{"formula": "ordered WSe1.5Te0.5", "sg": "P2/m, monoclinic", "case": "sheet, 1 layer", "xc": "LDA", "remark": "doubtful", "electron effective mass [m_0]": 0.52}
{"formula": "ordered WS1.5Te0.5", "sg": "P2/m, monoclinic", "xc": "LDA", "electron effective mass [m_0]": 0.53}
{"formula": "Zn4Mg4SeTe7", "sg": "Pmm2, orthorhombic", "xc": "r²SCAN", "electron effective mass [m_0]": 0.18}
{"formula": "GeSbTe", "sg": "Pnna, orthorhombic", "case": "sheet, 2 layers", "xc": "HISS", "electron effective mass [m_0]": 0.48}
{"formula": "MoW2S4Te2", "sg": "Cm, monoclinic", "case": "sheet, 2 layers", "xc": "rev-vdW-DF2", "remark": "doubtful", "electron effective mass [m_0]": 0.72}
{"formula": "Ba2UMnS4O2", "sg": "I4/mmm", "xc": "HSE", "remark": "doubtful", "electron effective mass [m_0]": 2.51}
{"formula": "AlGaMgSe2Te2", "sg": "C2, monoclinic", "xc": "LDA", "remark": "doubtful", "electron effective mass [m_0]": 0.25}
{"formula": "Mo3WO12", "sg": "Cm", "xc": "r2SCAN+rVV10", "remark": "doubtful", "electron effective mass [m_0]": 0.92}